Calculated properties

r²SCAN+D3(BJ) gives monochlorosilane (SiH3Cl) [Cmc21] an electron effective mass of 0.72 electron masses. r²SCAN predicts that Rb2CdPbTe4 [I-42m] has an electron effective mass of 0.31 electron masses. GGA-PBEsol gives K2Cd2STeSe [Cm] (+0.75% equibiaxial strain in (001)) an electron effective mass of 0.19 electron masses. GGA-PBEsol predicts that SrMoTeO6 [P312] (in the SrMnTeO6 lattice) has an electron effective mass of 2.27 electron masses. rVV10 gives β-tin selenide (+1.5% equibiaxial strain in (001)) (remark: doubtful) an electron effective mass of 0.10 electron masses. r²SCAN gives potassium bifluoride (KHF2) [P63/mmc] (in the TlHF2 lattice) an electron effective mass of 0.66 electron masses. HSE gives Fr4HgP2 [R-3m] an electron effective mass of 0.24 electron masses. r²SCAN-L gives Al4SiC4 [P63mc] an electron effective mass of 0.34 electron masses. optB88-vdW predicts that yttrium oxytelluride (Y2O2Te) [I4/mmm] has an electron effective mass of 1.99 electron masses. GGA-PBEsol predicts that RbCuF6 [R-3] (remark: doubtful) has an electron effective mass of 4.96 electron masses. r²SCAN gives Cu2ZnSiS2Se2 [Fmm2] an electron effective mass of 0.19 electron masses. OFR2 gives TlAgCdS2 [P2/c] an electron effective mass of 0.42 electron masses. r²SCAN predicts that Rb4WO5 [I4] (in the Cs4WO5 lattice) has an electron effective mass of 0.61 electron masses. r²SCAN gives Ge2SnSiO8 [Pmmm] (under uniaxial strain of +2% in the [001] direction) an electron effective mass of 0.27 electron masses. r²SCAN predicts that KPH [P1] (under uniaxial strain of +3% in the [100] direction, other dimensions fixed) (remark: doubtful: this method may have relaxed the cell to another structure than the given one) has an electron effective mass of 0.52 electron masses. r²SCAN gives CuPS3 [P42/mnm] (at 2 GPa) an electron effective mass of 2.03 electron masses.